DFT results

At the LDA level, Ta2MoSi2 (#127) shows a density of states N(E) averaged over approximately E_F ± 0.2 eV of 0.579 states/eV per atom.
At the SevenNet-l3i5 (machine-learned potential) level, TaSiSe2 (P63/mmc) shows an elastic constant C44 of 10.90 GPa, a ν_VRH of 0.313, a longitudinal wave speed c_L in a polycrystal of 3.558 km s⁻¹, a polycrystalline transverse sound velocity of 1.855 km s⁻¹ and a θ_D from elastic constants of 222.4 K.
According to MACE-MPA-0 (machine-learned potential), SrAg3Ga (I4mm) (remark: doubtful: it relaxed to a cell whose proportions differ from the given one's by over 8%) has a bulk modulus B_0 of 45 GPa.
According to PBEsol, TiAg2Al (#123) has a volume of 16.2 Å3/atom.
According to HSE06, K2CdSiTe4 (#42) (remark: doubtful) has a m_e* of 0.57 mₑ.
At the PBEsol level, CoMn3 (#129) (remark: doubtful) shows a density of states N(E) averaged over approximately E_F ± 0.2 eV of 1.352 states/eV per atom, a spin polarisation near the Fermi level of -13.88 %, a G_VRH of 147.1 GPa, a Hill-averaged Young's modulus of 367.0 GPa, an elastic constant C11 of 501.1 GPa and an elastic constant C12 of 63.23 GPa.
At the r²SCAN+rVV10 level, ZrSn3Se6Te2 (#156) (lattice parameters set to ZrPt3Se6Te2 values) shows a density of states N(E) averaged over approximately E_F ± 0.4 eV of 0.219 states/eV per atom.
At the MACE-MPA-0 (machine-learned potential) level, Nb4Mo2Co7 (#160) (+3.6% equibiaxial strain in (0001), other strain components zero) shows an energy difference ΔE with respect to the unstrained lattice of 45.53 meV atom⁻¹ and a mean in-plane normal stress in the tension-positive convention of 14.00 GPa.
According to r²SCAN+D3(BJ), XeC2O4F2 (#12) (-4.5% (100) biaxial strain) has an energy difference ΔE with respect to the unstrained lattice of 4.488 meV atom⁻¹ and a mean in-plane normal stress in the tension-positive convention of -0.679 GPa.
According to HSE06, Ti2MoTe6 (#187) has a calculated E_g^dir of 1.034 eV.
According to HSE06, RbH3Cu2S2O10 (#12) (lattice parameters set to KH3Cu2S2O10 values) has a max. atomic spin moment m_s of 0.777 μB.
According to PBEsol+DMFT, ordered Hf0.5Ti0.5ZrO (#1) has a maximum long-time d-shell magnetic moment in the paramagnetic phase of 0.079 μB, a largest instantaneous d-shell magnetic moment of 1.513 μB and a quasiparticle mass enhancement of 1.073.
According to r2SCAN, Ga3AlBSb5 (#160) (+1% (0001) biaxial strain) has an out-of-plane strain normal to (0001) of -0.430 %.
At the PBEsol level, ordered Ge0.6Sn0.4Se0.4Te0.6 (#12) shows a formation energy per atom of -0.19 eV per atom.
At the r2SCAN level, HFeOSe (Pm) shows a unit cell dimension a of 5.914 Å, a lattice parameter c of 6.067 Å, a calculated density of 4.540 g/cm3, a mean nearest-neighbour distance of 1.620 Å, a lattice parameter β (conventional cell) of 96.17 deg and a d_min(Fe–first shell) of 1.816 Å.
According to r2SCAN, La2Co (R-3m) has a density of states N(E) averaged over approximately E_F ± 0.2 eV of 0.998 states/eV per atom and an avg. Fermi velocity v_F of 3.825 10⁵ m/s.
At the AM05 level, NbIr2 (#12) shows a density of states N(E) averaged over approximately E_F ± 0.2 eV of 0.914 states/eV per atom.
At the vdW-DF-cx level, CoSnF6 (I4/m) (spins ferromagnetic) shows a magnetic moment of 0.38 μ_B/atom.
According to PET-OMat-S (machine-learned potential), Zr4Cu3Ni5Sn4 (#215) has a bulk modulus B_0 of 133 GPa.
At the PET-OMat-S (machine-learned potential) level, ordered CuTe0.25Se0.25S1.5 (#1) shows a formation energy per atom of -0.07 eV per atom.
At the TPSS level, rock-salt ScN (-0.5% (001) biaxial strain) shows a density of states N(E) averaged over approximately E_F ± 0.2 eV of 0.017 states/eV per atom.
At the BEEF-vdW level, Pt2Sn5 (#166) shows a calculated VBM–CBM gap of 0.00 eV.
According to r²SCAN+SOC, Mo2IrO6 (P-3m1) (at 5 GPa) (remark: not the ground state) has a density of states N(E) averaged over approximately E_F ± 0.2 eV of 0.185 states/eV per atom, a max. atomic spin moment m_s of 1.769 μB and a maximum absolute local orbital moment of 0.056 μB.
At the PBEsol level, InGa4Sb5 (Imm2) shows a volume of 29.6 Å3/atom.
At the HISS level, MnFe2Co4Pt2 (#156) (+2% (0001) biaxial strain) shows a calculated VBM–CBM gap of 0.00 eV.
At the HSE06 level, PdPtTe4 (#29) shows a calculated VBM–CBM gap of 0.00 eV.
At the HSE06 level, Y2Ni4AlGe3 (P-4m2) (-3% uniaxial strain along [100]) shows a calculated VBM–CBM gap of 0.00 eV.
According to HSE06, La3Rh2CdGa2 (#38) has a density of states N(E) averaged over approximately E_F ± 0.2 eV of 0.557 states/eV per atom.
At the MACE-MPA-0 (machine-learned potential) level, V4C2AsSe (#187) shows a formation energy per atom of -0.58 eV per atom.
According to MACE-MPA-0 (machine-learned potential), Mg5CuNi2O8 (#123) has a G_VRH of 98.38 GPa, a Hill-averaged Young's modulus of 245.8 GPa, an elastic constant C11 of 271.8 GPa, an elastic constant C12 of 108.6 GPa, an elastic constant C13 of 109.5 GPa and an elastic constant C33 of 272.3 GPa.
At the r2SCAN level, Ag7Cd (#225) shows a calculated density of 10.23 g/cm3, a mean nearest-neighbour distance of 2.919 Å, a unit cell dimension a of 8.257 Å and a ⟨d⟩ from the Cd site to its 12 NNs of 2.919 Å.
According to r2SCAN, PbTe (P63/mmc) (+1% uniaxial strain along [0001]) has a median optical excitation energy of 2.652 eV, an energy difference ΔE with respect to the unstrained lattice of 0.584 meV atom⁻¹ and a longitudinal stress in uniaxial tension (+) or compression (−) of 0.522 GPa.